Computed values

crystal & system & theory & remark & 0 K thermochemical limit for the reaction [eV] \\
\hline
gas-phase ion-pair formation e⁻ + SiEt(NMe2) → SiEt⁻ + NMe2⁺ (rearranged) + e⁻ & - & PBE0-D3(BJ)//ωB97X-D3(BJ) & not checked against measurements & 8.77 \\
the gas-phase dissociative ionization e⁻ + W(CO)4(PMe3) → W(CO)4⁺ + PMe3 + 2 e⁻ & - & r2SCAN-D4//ωB97X-D3(BJ) & not checked against measurements & 10.60 \\
gas-phase dissociative ionization e⁻ + BMe3(OMe2) → BMe2(OMe2)⁺ + CH3 + 2 e⁻ & - & ωB97M-V//ωB97X-D3(BJ) & not checked against measurements & 8.37 \\
gas-phase dissociative ionization e⁻ + Sc(iPr)Cl2 → Sc(iPr)Cl + Cl⁺ + 2 e⁻ & - & PBE0-D3(BJ)//ωB97X-D3(BJ) & not checked against measurements & 18.27 \\
gas-phase dissociative electron attachment e⁻ + PdCp(OH) → Pd(OH)⁻ + Cp & - & CCSD(T)//ωB97X-D3(BJ) & not checked against measurements; a ground state's spin is unsure & 0.93 \\
gas-phase dissociative ionization e⁻ + Ti(OMe)4(SMe2) → Ti(OMe)3(SMe2)⁺ + OCH3 + 2 e⁻ & - & PBE0-D3(BJ)//ωB97X-D3(BJ) & not checked against measurements & 8.65 \\
the gas-phase dissociative ionization e⁻ + Mo(NtBu)(OH) → Mo(NtBu)⁺ + OH + 2 e⁻ & - & CCSD(T)//ωB97X-D3(BJ) & not checked against measurements; some of this molecule's thresholds have a large triples correction & 11.07 \\
neutral loss of NO on electron ionization of gaseous Co(CO)$_2$(NO)(PH$_3$) (products: Co(CO)$_2$(PH$_3$)⁺ + NO + 2 e⁻) & - & CCSD(T)//ωB97X-D3(BJ) & not checked against measurements; a large triples correction & 8.94 \\
gas-phase dissociative electron attachment e⁻ + AsCl2(OiPr) → AsCl2 + OiPr⁻ & - & ωB97M-V//ωB97X-D3(BJ) & not checked against measurements & 1.51 \\
the gas-phase dissociative electron attachment e⁻ + Pt(CO)3(PMe3) → Pt(CO)2(PMe3)⁻ + CO & - & ωB97M-V//ωB97X-D3(BJ) & not checked against measurements & 0.27 \\
gas-phase dissociative electron attachment e⁻ + BMe2(dmae) → BMe2⁻ + dmae & dmae: 2-dimethylaminoethoxo & CCSD(T)//ωB97X-D3(BJ) & not checked against measurements & 5.93 \\
gas-phase dissociative electron attachment e⁻ + AsH2(hmds) → AsH(hmds) + H⁻ & hmds: bis(trimethylsilyl)amido & B2GP-PLYP-D3(BJ)//ωB97X-D3(BJ) & not checked against measurements & 2.25 \\
gas-phase dissociative electron attachment e⁻ + Zr(tBu)(OMe)3 → Zr(OMe)3 + tBu⁻ & - & ωB97M-V//ωB97X-D3(BJ) & not checked against measurements & 2.74 \\
electron-induced heterolytic cleavage LaCl$_3$(CO) → LaCl$_2$(CO)⁺ + Cl⁻ in the gas phase & - & PBE0-D3(BJ)//ωB97X-D3(BJ) & not checked against measurements & 7.59 \\
gas-phase dissociative electron attachment e⁻ + SbCl3(NMe3) → SbCl2(NMe3) + Cl⁻ & - & CCSD(T)//ωB97X-D3(BJ) & not checked against measurements & -0.02 \\
gas-phase dissociative ionization e⁻ + Y(NH2)(OEt)2 → Y(OEt)2 + NH2⁺ + 2 e⁻ & - & B2GP-PLYP-D3(BJ)//ωB97X-D3(BJ) & not checked against measurements & 15.05 \\
the gas-phase ion-pair formation e⁻ + MgCp2(OH2) → MgCp2⁻ + H2O⁺ + e⁻ & - & PBE0-D3(BJ)//ωB97X-D3(BJ) & not checked against measurements & 12.87 \\
gas-phase ion-pair formation e⁻ + PtCpMe3 → PtMe3⁺ + Cp⁻ + e⁻ & - & PBE0-D3(BJ)//ωB97X-D3(BJ) & not checked against measurements & 7.92 \\
gas-phase dissociative ionization e⁻ + ScH(NEtMe)2 → Sc(NEtMe)2 + H⁺ + 2 e⁻ & - & B2GP-PLYP-D3(BJ)//ωB97X-D3(BJ) & not checked against measurements & 16.67 \\
gas-phase dissociative electron attachment e⁻ + MnCp(CO)2(N2) → MnCp(CO)2⁻ + N2 & - & B2GP-PLYP-D3(BJ)//ωB97X-D3(BJ) & not checked against measurements; the double hybrid and the other functionals disagree; spin-contaminated & 0.90 \\
the gas-phase dissociative ionization e⁻ + AsMe2(NiPr2) → AsMe2⁺ + NiPr2 + 2 e⁻ & - & r2SCAN-D4//ωB97X-D3(BJ) & not checked against measurements & 10.01 \\
gas-phase dissociative electron attachment e⁻ + Cu(OH)(iPr-amd) → Cu(iPr-amd)⁻ (rearranged) + OH & iPr-amd: N,N'-diisopropylacetamidinato & PBE0-D3(BJ)//ωB97X-D3(BJ) & not checked against measurements; the double hybrid and the other functionals disagree & 2.37 \\
gas-phase ion-pair formation e⁻ + MoCpH(CO) → MoCp(CO)⁺ + H⁻ + e⁻ & - & CCSD(T)//ωB97X-D3(BJ) & not checked against measurements; some of this molecule's thresholds have a large triples correction & 8.56 \\
gas-phase dissociative ionization e⁻ + SnCl2(NMe2) → SnCl(NMe2)⁺ + Cl + 2 e⁻ & - & CCSD(T)//ωB97X-D3(BJ) & not checked against measurements; a structure keeps a stray imaginary mode & 10.07 \\
gas-phase dissociative ionization e⁻ + Ge(MeCp)2 → Ge(MeCp)⁺ + MeCp + 2 e⁻ & - & B2GP-PLYP-D3(BJ)//ωB97X-D3(BJ) & not checked against measurements & 7.72 \\
gas-phase dissociative electron attachment e⁻ + MgCp(iPr) → MgCp + iPr⁻ & - & CCSD(T)//ωB97X-D3(BJ) & not checked against measurements & 2.50 \\
gas-phase ion-pair formation e⁻ + Cu(OH)(iPr-amd) → Cu(iPr-amd)⁺ + OH⁻ + e⁻ & iPr-amd: N,N'-diisopropylacetamidinato & PBE0-D3(BJ)//ωB97X-D3(BJ) & not checked against measurements & 8.25 \\
gas-phase ion-pair formation e⁻ + NbCl4(OSiMe3) → NbCl4⁻ + OSiMe3⁺ (rearranged) + e⁻ & - & r2SCAN-D4//ωB97X-D3(BJ) & not checked against measurements & 7.79 \\
gas-phase dissociative electron attachment e⁻ + NbO(OH)(OiPr)2 → Nb(OH)(OiPr)2 + O⁻ & - & r2SCAN-D4//ωB97X-D3(BJ) & not checked against measurements; a ground state's spin is unsure & 6.62 \\
gas-phase dissociative ionization e⁻ + TaCl4(hfac) → TaCl3(hfac) + Cl⁺ + 2 e⁻ & hfac: hexafluoroacetylacetonato & B2GP-PLYP-D3(BJ)//ωB97X-D3(BJ) & not checked against measurements & 16.28 \\
the gas-phase dissociative electron attachment e⁻ + La(NMe2)2(OH) → La(NMe2)(OH) + NMe2⁻ & - & ωB97M-V//ωB97X-D3(BJ) & not checked against measurements & 2.94 \\
gas-phase dissociative electron attachment e⁻ + CoCp(PF3) → Co(PF3) + Cp⁻ & - & B2GP-PLYP-D3(BJ)//ωB97X-D3(BJ) & not checked against measurements & 1.66 \\